K2NiXeO6 (space group Fm-3m) was studied in r2SCAN+U, where its cell volume per atom equals 12 Å³/atom.
LiMnSb (space group P4/nmm) was studied in r2SCAN, where its magnetic moment per atom equals 0.0 μ_B/atom.
Within r2SCAN+rVV10, CsRb4Br5 (space group Cmcm) is found to have a magnetic moment per atom of 0.0 μ_B/atom.
Within HSE06, Ag5F3 (space group R32) is found to have a calculated band-gap energy of 2.1 eV.
KReCl5 (space group C2/c) was studied in r2SCAN, where its current spin polarization along the optimal direction equals 0.0 %, its max. AM spin splitting equals 0.00 eV, its avg. altermagnetic splitting ΔE_avg equals 0.000 eV and its energy of the lowest non-altermagnetic order relative to the lowest altermagnetic order equals -2.1 meV per magnetic atom.
Within r2SCANh, La7B2N9 (space group P3) is found to have a calculated minimum direct energy gap of 1.57 eV, a volumetric mass density of 6.41 g/cc and a decomposition energy (negative if stable) of 54 meV/atom.
Within r2SCAN, BaAg2ZrSe4 (space group P2) is found to have a volumetric mass density of 5.01 g/cc and an atomisation energy per atom of 4.13 eV atom⁻¹.
ordered Na0.5Li1.5SO4 (space group P1) was studied in HSE06, where its enthalpy of formation equals -1.9 eV atom⁻¹.
K3Ra2BaSb3 (space group Imm2) was studied in r2SCAN, where its cell volume per atom equals 48 Å³/atom.
Within r2SCAN+U+rVV10, Cs3Mn2F9 (space group C2) is found to have a volumetric mass density of 4.67 g/cc and a decomposition energy (negative if stable) of 41 meV/atom.
ZrNbCo2H6 (space group Amm2) was studied in r2SCAN, where its volumetric mass density equals 6.81 g/cc, its decomposition energy (negative if stable) equals 19 meV/atom, its atomisation energy per atom equals 3.84 eV atom⁻¹ and its N(EF) equals 0.24 per eV per atom.
NaHoO2 (space group R-3m) was studied in HSE06 (remark: 4f levels left out), where its calculated minimum direct energy gap equals 6.03 eV.